Computed values

| compound | space group | system | theory | remark | substitution energy [eV] |
|---|---|---|---|---|---|
| In2GaPAs2 | P1 | S at the P position (S_{P}), substituted fraction x = 1/6 | r²SCAN | doubtful | 0.19 |
| orthorhombic lanthanum gallate | Pnma | Cd at the Ga position (Cd_{Ga}), substituted fraction x = 1/8 | vdW-DF-cx | doubtful: it includes the strain energy of another functional's geometry | 4.32 |
| MgCu2SnTe4 | I-42m | Bi at the Sn position (Bi_{Sn}), substituted fraction x = 1/4 | HSE | - | 1.04 |
| Mg2IrInO6 | R3 | Ni at the Ir position (Ni_{Ir}), substituted fraction x = 1/4 | r2SCAN+rVV10 | not the ground state | 0.19 |
| Ti2VCN2 | I4mm | P at the C position (P_{C}), substituted fraction x = 1/5 | GGA-PBEsol | - | 2.20 |
| tin(IV) sulfide (SnS2) | C2/m | Te at the S position (Te_{S}), substituted fraction x = 1/24 | r2SCAN+D3(BJ) | - | 0.64 |
| orthorhombic calcium titanium oxide | - | Ag at the Ti position (Ag_{Ti}), substituted fraction x = 1/8 | GGA-PBEsol | - | 10.86 |
| SrLaAsSe | R3m | P at the Se position (P_{Se}), substituted fraction x = 1/7 | r²SCAN | - | 2.70 |
| Al7P3AsSb3 | R3m | Si substituting for P (site 2 of 3), 1 in 9 | r²SCAN | - | 2.01 |
| Pb2SnS2Se | Pm | Br at the S position (Br_{S}) (site 4 of 4), substituted fraction x = 1/8 | GGA-PBEsol | - | 0.06 |
| Ti3AlC | R-3m | W at the Al position (W_{Al}), substituted fraction x = 1/7 | HSE | - | 1.43 |
| 1T-niobium disulphide | - | Bi at the S position (Bi_{S}), substituted fraction x = 1/18 | r2SCAN+D3(BJ) | - | 2.17 |